Simulation summary

Compound	Space group	Case	Method	Result	expt.
LaPdPb	P-62m	-	PBE	ρ_calc 9.83 g cm⁻³; decomposition energy (negative if stable) -50 meV atom⁻¹; cohesive energy of the solid 4.39 eV per atom; DOS at the Fermi level 0.36 per eV per atom	-
UNpWB6	Pbam	-	r2SCAN	ρ_calc 12.24 g cm⁻³; cohesive energy of the solid 6.68 eV per atom; DOS at the Fermi level 0.352 per eV per atom	-
Tl2Cd2Te3	Pnma	-	r2SCAN	ρ_calc 6.86 g cm⁻³; decomposition energy (negative if stable) 11 meV atom⁻¹; cohesive energy of the solid 2.34 eV per atom	-
chalcopyrite copper thiogallate	I-42d	-	r2SCAN	ρ_calc 4.41 g cm⁻³; decomposition energy (negative if stable) -68 meV atom⁻¹; cohesive energy of the solid 3.87 eV per atom	density = 4.35 g/cm³ (chalcopyrite)
Cs2NiCrCl6	C2/m	-	r²SCAN+U	ρ_calc 3.50 g cm⁻³; decomposition energy (negative if stable) 23 meV atom⁻¹	-
Na2OsIr3B4	C2	no spin	r2SCAN	ρ_calc 9.93 g cm⁻³; cohesive energy of the solid 5.89 eV per atom; DOS at the Fermi level 0.39 per eV per atom	-
Th2ReOs3	R-3m	-	r2SCAN	ρ_calc 17.57 g cm⁻³; decomposition energy (negative if stable) -21 meV atom⁻¹; cohesive energy of the solid 7.55 eV per atom; DOS at the Fermi level 0.87 per eV per atom	-
KInSn2S6	Cmcm	-	r²SCAN+rVV10	ρ_calc 3.51 g cm⁻³; decomposition energy (negative if stable) 1 meV atom⁻¹; cohesive energy of the solid 3.69 eV per atom	KInSn2S6 (trigonal, R-3m): density = 3.498 g/cm³ (X-ray density)
ScO(NH2)	Pmmn	-	r²SCAN+rVV10	ρ_calc 2.61 g cm⁻³; decomposition energy (negative if stable) 12 meV atom⁻¹; cohesive energy of the solid 5.09 eV per atom	-
KCrI3	Pnma	-	PBE	ρ_calc 4.27 g cm⁻³; decomposition energy (negative if stable) 93 meV atom⁻¹; cohesive energy of the solid 2.53 eV per atom; DOS at the Fermi level 0.39 per eV per atom	-
Na2GeCl6	Fm-3m	-	r²SCAN+rVV10	ρ_calc 2.60 g cm⁻³; decomposition energy (negative if stable) 138 meV atom⁻¹; cohesive energy of the solid 3.04 eV per atom	-
BaZnGe	P63/mmc	-	PBE	ρ_calc 5.41 g cm⁻³; decomposition energy (negative if stable) -52 meV atom⁻¹; cohesive energy of the solid 2.75 eV per atom; DOS at the Fermi level 0.22 per eV per atom	-
Cs2CdIBr3	P21/m	-	r²SCAN+rVV10	ρ_calc 4.27 g cm⁻³; decomposition energy (negative if stable) 18 meV atom⁻¹; cohesive energy of the solid 2.83 eV per atom	-
Ce2Mn2Cu6Zn9	R-3m	-	r2SCAN	ρ_calc 7.79 g cm⁻³; cohesive energy of the solid 2.89 eV per atom; DOS at the Fermi level 0.53 per eV per atom	-
YNiMn2O6	Immm	-	r2SCAN	ρ_calc 5.79 g cm⁻³; cohesive energy of the solid 5.54 eV per atom; DOS at the Fermi level 0.15 per eV per atom	-
iron monosilicide	Pm-3m	-	r²SCAN+rVV10	ρ_calc 6.91 g cm⁻³; decomposition energy (negative if stable) -26 meV atom⁻¹; cohesive energy of the solid 5.17 eV per atom; DOS at the Fermi level 0.13 per eV per atom	FeSi (P213): density = 6.1 g/cm³ (300 K)
Tl2S	P31m	-	rev-vdW-DF2	ρ_calc 8.12 g cm⁻³; decomposition energy (negative if stable) -79 meV atom⁻¹	Tl2S (R-3): density = 8460 kg/m³ (298 K)
GaMo2O6	P42/mnm	-	PBEsol	ρ_calc 6.27 g cm⁻³; DOS at the Fermi level 0.34 per eV per atom	-
CoMnF6	C2	-	r²SCAN+U	ρ_calc 3.88 g cm⁻³	-
face-centered cubic iridium	-	-	r2SCAN	ρ_calc 22.47 g cm⁻³; decomposition energy (negative if stable) 0 meV atom⁻¹; cohesive energy of the solid 7.12 eV per atom; DOS at the Fermi level 0.87 per eV per atom	density = 22.4 g/cm³ (298 K, rounded value), cohesive energy = 165 kcal/mol (fcc, latent heat of sublimation)
Na5Li	P-62m	-	r2SCAN	ρ_calc 0.97 g cm⁻³; cohesive energy of the solid 1.14 eV per atom; DOS at the Fermi level 0.46 per eV per atom	-
NaSrBi	P-62m	-	PBE	ρ_calc 5.17 g cm⁻³; decomposition energy (negative if stable) -73 meV atom⁻¹; cohesive energy of the solid 2.49 eV per atom	-
Li2SeCl6	P42/mnm	-	r²SCAN+rVV10	ρ_calc 2.64 g cm⁻³; decomposition energy (negative if stable) 62 meV atom⁻¹; cohesive energy of the solid 2.71 eV per atom	-
La8I7	P-6m2	-	r²SCAN+rVV10	ρ_calc 6.44 g cm⁻³; cohesive energy of the solid 4.06 eV per atom	-